- aqueous conversion of [Ti(C6H6O7)(OH)(H2O)2] (distorted octahedral, doublet, ligand bound by 1 alcohol OH and 2 carboxyl O, protonated at carboxyl O and coordinated alcohol O) to [Ti(C6H5O7)(H2O)4] (pentagonal bipyramidal, doublet, ligand bound by 1 alcohol O and 2 carboxyl O, protonated at carboxyl O), balanced by liquid water; ligand, in any protonation state: citrate: PBE0-D3(BJ)/SMD//B3LYP-D4 with no outer waters (remark: not checked against measurements) standard Gibbs free energy change at 25 °C 19.7 kJ mol⁻¹
- cleavage of the Ge–O bond by H2O2 (O–O bond retained) in water for the GeH(SiH3)2-OH cluster model of SiGe, 1 M etchant, +3 explicit H2O, direct reaction, no adduct formed: PBE0-D3(BJ)/SMD//B3LYP-D4 (remark: this method missed its lab check) free energy of the pre-reaction complex with respect to the isolated reactants at 25 °C 20.7 kJ mol⁻¹, ΔG‡ relative to separated reactants (Ge-O forming, Ge-O breaking, 4 H transfers, 25 °C) 81.5 kJ mol⁻¹, ΔGPC relative to isolated reactants (T = 25 °C) 16.4 kJ mol⁻¹
- Si on C's site near the interface of nitrided SiO2 on the polar faces of 4H-SiC, 5.8 Å into the 4H-SiC from interface 2, the C face, (000-1), of 4H-SiC against nitrided SiO2, at a site bonded to 4 Si: r²SCAN (remark: one site in one model; the same calculation in HSE06 missed its lab check) U_eff (q = +1) 0.43 eV
- gaseous Ti(NCO)(NMe2)3, name: tris(dimethylamido)(isocyanato)titanium: ωB97X-D3(BJ) zero-point energy 7.094 eV
- uncovered, distorted (100) face of TaN in its cubic phase, surface N atom (bonded to 5 Ta, and to Mo of the adsorbate; 0.6 Å below the adsorbate-free surface's top heavy atom) beside intact adsorbed MoOCl4, areal coverage of 0.65 per square nanometer: PBEsol ΔSCF on r2SCAN+rVV10 geometries (remark: its lab check passed, but had no case like this; the thin slab distorts; the surface is metastable, as it has a lower form; partly dissociated, with a bond stretched by over 18%; the slab is probably too thin, so it may be 0.4 eV off; at best metastable, as a reacted form is lower) N 1s binding energy (referenced to the Fermi level, calibrated to one measured line) 398.14 eV, N 1s binding energy shift relative to the substrate peak -0.50 eV
- hydroxyl-covered monoclinic ZrO2(001) with a bridging OH density of 7.5 × 10¹⁴ cm⁻², Ta atom (in C12H29N3Ta; bonded to 3 N, and to 3 O of the surface) of the adsorbed product of the step O-H* + Ta(NtBu)(NEt2)3 → O-Ta(NtBu)(NEt2)2* + HNEt2, areal coverage of 0.93 per square nanometer: HSE06 ΔSCF on r2SCAN+rVV10 geometries (remark: its lab check passed, but had no case like this; its calibration, in a metal, may not carry over; the product may have lower forms; less sure for a transition metal in a compound) Ta 4f7/2 binding energy (referenced to the vacuum level of the adsorbate-free surface, calibrated to one measured line) 29.07 eV
- amorphous phase of In-Ga-Zn-O with 3:2:1 cation stoichiometry, Zn atom (bonded to 4 O and 1 H; to 4 O without the defect; 1.82 Å from the defect) at interstitial H (charge -1; as H on metal; nearest metals Ga at 1.6 Å, Zn at 1.8 Å, Ga at 2.9 Å, Ga at 3.2 Å and In at 3.4 Å): HSE06 on r2SCAN geometries (remark: such values missed their lab check; a learned potential made the glass; usually not the lowest form at this charge) C_Q(⁶⁷Zn) 7.5 MHz
- palladium silicide (Pd2Si) (space group P-62m, hexagonal), Ag diffusion via vacancies, Pd sublattice, paired with V_Pd, rich limits at the elemental references or the onset of spontaneous vacancy formation, other compounds not considered: PBEsol on r2SCAN geometries (remark: the same calculation in r2SCAN missed its lab check; diffusion in real samples may be far faster) Pd-rich activation energy for diffusion via equilibrium vacancies 3.15 eV, Si-rich activation energy for diffusion via equilibrium vacancies 2.00 eV
- HfSiO4 (space group I41/amd), N on O's site next to Ti on Hf's site, charge 0, spin 1/2, about Cs symmetry, nucleus: O with 1 Si at 1.62 Å and 2 Hf at 2.11 to 2.26 Å, 2.84 Å from the atom with the most spin, mean of 2 alike: PBEsol on HSE06 geometries a_iso(¹⁷O) -0.97 MHz, electron–nuclear dipolar coupling constant T for ¹⁷O (A∥ = A_iso + 2T) -3.23 MHz, Voronoi atomic spin population ρ 0.018 electrons
- wurtzite AlN (space group P63mc), Ca on Al's site next to interstitial H, net spin 1 μB at charge +1 and 0 μB at charge 0: HSE06 (remark: the carrier changes its orbital on the way; from an extrapolated curve; such barriers missed their lab check, and real ones can be far lower) classical hole-capture energy barrier from the crossing of the configuration-coordinate curves, initial charge 0 0.02 eV
- zinc-blende SiGe (space group F-43m, cubic), defect pair of a B dopant on a Ge site and O at an interstitial site, an ordered alloy, charge -1, Cs symmetry, local vibrational mode: the highest of 11, shared by the defect's B and O: r²SCAN mode kinetic energy fraction on the defect O 0.71, mode kinetic energy fraction on the defect B 0.21, mode KE fraction on one Si (1.59 Å from defect O) 0.09, angle between ⟨111⟩ and the displacement of the defect O atom 0 °
- Eu-doped antipolar orthorhombic Pbca HfO2 with 18.8% Eu on the cation sites and 4.69% charge-compensating O vacancies on the O sites, zero stress, one Hf26Eu6O61 special quasirandom structure (SQS): LDA (remark: not checked against measurements; the polar phase is strongly distorted; a more distorted form of the stress-free polar phase is lower; a more distorted form of the stress-free antipolar phase is lower) energy difference from the polar Pca2_1 phase, E − E(Pca2_1) -28.6 meV per formula unit
- aqueous cleavage of the Ge-O bond of Ge(OH)F2-OSiH3 (a cluster model of SiGe's oxide) by H2O2 with its O-O bond intact, associative pathway, 3 additional explicit waters, etchant concentration 1 mol/L: r2SCAN-D4/SMD//B3LYP-D4 (remark: this method missed its lab check; the change with temperature is unreliable; another of the molecules may react from a side branch more easily) log10(k_Eyring/s⁻¹) per bond at 80 °C with 1 mol/L etchant 8.4
- low-density a-InGaZnO4 model with ρ = 4.75 g·cm⁻³, random O atom, pristine: r2SCAN with half a core hole (remark: such values missed their lab check; a learned potential made the glass) normalized first moment of the O K-edge absorption spectrum over 528–548 eV (1 eV broadening, calibrated to the measured ZnO peak, 64-site average) 538.84 eV, spectral centre of mass of the O K-edge absorption (528 to 548 eV, 1 eV smearing, calibrated using the measured peak of ZnO, minimum among 64 sites) 538.20 eV, max E_centroid across 64 sites for O K-edge XAS (528–548 eV, 1 eV broadening, calibrated on the measured ZnO peak) 539.54 eV, 1σ of the O K-edge XANES centroid (N = 64 sites) 0.28 eV, O K-edge XAS centroid (528–548 eV, 1 eV broadening, calibrated to the measured ZnO peak), averaged over the 7 sites bonded to 2 Ga and 1 Zn 539.09 eV, O K-edge XAS centroid (528–548 eV, 1 eV broadening, calibrated to the measured ZnO peak), averaged over the 9 sites bonded to 2 In and 1 Ga 538.75 eV
- bare W(110), C atom (in C5H5; bonded to H and 2 C, and to W of the surface; C-C 1.47 to 1.48 Å, C-surface W 2.36 Å; one of 2 alike) of the adsorbed product of the step CoCp2 → Co(C5H5)* + C5H5*, coverage 0.88 per nm²: r2SCAN ΔSCF on r2SCAN+rVV10 geometries (remark: not checked against measurements; the product may have lower forms) work-function-corrected C 1s binding energy shift vs. C with 4 bonded H neighbours in CH4 vapour (Φ of the adsorbate-free surface added) -1.72 eV, C 1s binding-energy shift excluding final-state relaxation, with the pre-adsorption surface work function added (reference: C bonded to 4 H in gas-phase CH4) 2.56 eV, final-state (FS) term of the C 1s CLS (ref. C bound to 4 H in CH4 gas, adsorbate-free surface WF added) -4.28 eV
- 2H-tungsten diselenide, Ta at an interstitial site, dopant-favourable growth limit, μ_Ta − μ_Ta(elemental) = -0.97 eV: r2SCAN+rVV10 with HSE06 band edges (remark: a lower state may be missing; the defect may not keep this charge in a larger cell; not checked against measurements) defect formation energy ΔHD,q (q = -3, EF = EV) 11.16 eV
- SiH2I2* → SiH2I* + I* on Si-terminated tetragonal WSi2(112) with 5.6 I/nm² preadsorbed, A = 1.24 nm²: harmonic transition-state theory on r2SCAN+rVV10//rev-vdW-DF2 (remark: the same calculation in rev-vdW-DF2 missed its lab check on clean surfaces' barriers; the surface itself rearranges; the layer rearranges into a higher form than its reference, and a lower one may exist; an adsorbed state may be short-lived; the layer has a lower arrangement that the search missed; may include a further rebuilding of the surface) log10 of the site-normalized backward rate constant in s⁻¹ at unit coverages, 300 °C 2.5
- loss of one H atom from adsorbed CH3C(CH2)NC(CH3)NCH(CH2)CH2 to the surface, forming CH2CH(CH2)NC(CH3)NC(CH2)CH2* and H*, on Al-terminated NiAl(100): r2SCAN+rVV10//rev-vdW-DF2 (remark: the same calculation in rev-vdW-DF2 missed its lab check) activation energy (Ea) relative to the adsorbed reactant state 0.73 eV
- amorphous phase of In-Ga-Zn-O with 4:1:1 cation stoichiometry, O atom (bonded to 3 In and 1 Ga; 3.37 Å from the defect) at an O vacancy holding one H (charge +1; as H on metal; the missing O was bonded to 4 In; nearest metals In at 2.1 Å, In at 2.3 Å, In at 2.5 Å, In at 2.6 Å and Ga at 3.3 Å): r²SCAN (remark: not checked against measurements; a learned potential made the glass; without the cell's charged background, about 0.2 eV higher per unit of positive charge; with the core hole its sign may differ) initial-state contribution to the O 1s binding energy shift from the average over O atoms in the defect-free film 0.55 eV, initial-state contribution to the O 1s binding energy shift, referenced to the same atom with no defect present 0.05 eV
- bilayer of H-WSeTe (Te-W-Se from the bottom) on H-WSeTe (Se-W-Te from the bottom) sliding from AbA BcB to AbA CaC stacking, stacking notation starts at the bottom, capitals mark anions: LDA (remark: the same calculation in r2SCAN+rVV10 missed its lab check) Frenkel–Kontorova width of a shear-type domain wall 3.89 nm
- m-ZrO2 (-111) slab in vacuum (P21/c, 6 cation layers), bare slab, 2 La_Zr + 1 V_O per 44 Å² cell, La in the 2nd cation layer: one-shot HSE06 on r2SCAN+rVV10 orbitals and geometries (remark: not checked against measurements; includes a move of the O vacancy to the surface) solution energy (hexagonal La2O3 consumed, monoclinic ZrO2 formed) 0.513 eV per La
- hydroxylated monoclinic HfO2(-111) with terminal and bridging OH densities of 2.3 and 2.3 nm⁻² respectively, band of the bend of OH bonded to Mo (mixed with the Hf-O stretch of O bonded to Hf and Mo; one mode per cell) at the reacting site after the step O-MoO2Cl* + H2O → O-MoO2(OH)* + HCl (earlier: MoO2Cl2 binds at O-H and loses Cl as HCl), simulation cell of 1.3 nm²: PBEsol (remark: not checked against measurements; the product may have lower forms) IR intensity per cell from the dynamic dipole normal to the surface 100 km/mol
- wurtzite GaN with Zn on 16.7% of the cation sites and Ti on 16.7% of the cation sites, (0001) film at -2% biaxial strain, one quasi-random Ga32Zn8Ti8N48 cell, lowest unconstrained path found for polarization reversal in 48 formula units: LDA (remark: not checked against measurements) energy barrier for polarization reversal 108.4 meV per formula unit
- hydroxylated (101) face of α-cristobalite SiO2 with 4.9 OH nm⁻² present as single silanols, band of the wag of CH2 bonded to two C (mixed with the twist of CH2 bonded to C and N; rock of CH2 bonded to C and N; the lower in wavenumber of 2 such; one mode per cell) at the reacting site after the step O-H* + SiMe3(NC4H8) → O-SiMe2(NC4H8)* + CH4, simulation cell of 1.6 nm²: r2SCAN+rVV10 (remark: the product may have lower forms) share of the assigned vibration in the band 32 %
- Al2O3/4H-SiC(0001) interface, Al atom (bonded to 3 O at 1.77 to 2.17 Å and 1 C at 1.91 Å; 2.1 Å from the defect's centre; 0.9 Å into the amorphous Al2O3 from the interface at the C face (000-1) of 4H-SiC) at an O vacancy (charge +2; 1.8 Å into the amorphous Al2O3 from the interface at the C face (000-1) of 4H-SiC) in a stack: PBEsol ΔSCF on HSE06 geometries (remark: atoms' shifts narrowly missed their lab check; one small model of the interface; includes a wider rearrangement of the stack; atoms move off their sites; the frozen core made Al's shifts 12% off in test molecules) Al 2p CLS vs. the same atom with the defect absent 1.03 eV, Al 2p core-level shift in the initial-state approximation, with respect to the same atom in the absence of the defect 1.31 eV, final-state component of the Al 2p CLS vs. the same atom in the defect-free cell -0.28 eV
- the reaction Ru(acac)3* → Ru(CH3C(O)CHC(CH2)O)(acac)2* + H* on Ru(0001) precovered with 5.7 CO per nm², 1.59 nm² cell, acac: acetylacetonate: harmonic transition-state theory on r2SCAN+rVV10//rev-vdW-DF2 (remark: the same calculation in rev-vdW-DF2 missed its lab check on clean surfaces' barriers; any barrier to entering the layer is left out; may be too fast, as any rise to the separated fragments isn't counted) log10(sr) at 300 °C, with sr the reactive sticking coefficient without blocking by the layer 0.0
- BN, recoiling B atom, hexagonal BN structure, bonded to 3 N, 192-atom cell at 0 K, at r2SCAN+rVV10's lattice, kicked about 3° off [11-20], 33° from pointing at a bonded neighbour, on a line that passes 0.1 Å from the B atom 2.5 Å ahead: r2SCAN molecular dynamics (remark: not checked against measurements; from the kinematics of one head-on collision with a free atom) threshold Xe ion energy for any lasting displacement damage 276 eV, minimum incident electron energy to transfer the threshold displacement energy (any surviving defect) 296 keV
- anatase TiO2 (space group I41/amd), Al on Ti's site next to Y on Ti's site, charge -2: r²SCAN (remark: such values missed their lab check, which had only other elements) initial-state ΔEB(Ti 2p), defective minus perfect crystal, for a single atom 3.0 Å from the defect centre (lower signed value of 2 site types there) -0.60 eV, Ti 2p BE(defective) − BE(pristine), initial state only, single atom, higher-valued of 2 kinds of site at 3.0 Å from the defect centre -0.40 eV, initial-state contribution to the Ti 2p XPS binding-energy shift from the pristine crystal, averaged over 2 atoms 4.1 Å from the defect centre -0.18 eV, ΔEB(Ti 2p) w.r.t. perfect bulk (initial-state approx., 1 atom, 4.8 Å from defect center) -0.47 eV
- antipolar Pbca ZrO2:Al (Al on 12.5% of cation sites, compensating O vacancies on 3.12% of O sites), adjacent cation planes normal to c of the polar phase filled with dopant in turn, supercell of Zr28Al4O62, σij = 0 for all components: r2SCAN+rVV10 (remark: not checked against measurements) shortest edge length of the pseudo-cubic unit cell 4.999 angstrom, intermediate-length cell edge in the pseudocubic setting 5.033 angstrom, longest pseudocubic lattice constant 5.207 angstrom
- N(CH3)3* → CH3N(CH2)CH3* + H* on Al/Cu-terminated η2-CuAl(001) (axes b < c < a): RPBE//rev-vdW-DF2 (remark: not checked against measurements) reaction energy at infinite separation of the adsorbed species 0.10 eV
- niobium disilicide (NbSi2) (space group P6222, hexagonal), diffusion of interstitial B, slowest axis ∥ [001]: PBEsol + harmonic transition-state theory on rescaled r2SCAN geometries and vibrations (remark: not checked against measurements) log₁₀[D(100 °C)/(m² s⁻¹)] -38.5, log₁₀[D(400 °C)/(m² s⁻¹)] -23.9, log₁₀[D(800 °C)/(m² s⁻¹)] -17.2, activation energy for diffusion from the Arrhenius slope at 400 °C 2.42 eV, log₁₀[D₀/(m² s⁻¹)] at 400 °C -5.8
- Zn_Mo in free-standing monolayer 2H-MoSe2: HSE06 (remark: a charge is only barely stable; such values missed their lab check) (+1/0) donor level above the valence band 0.12 eV, (+1/0) donor level below the conduction band 1.86 eV, vacuum-referenced (+1/0) charge transition level -5.61 eV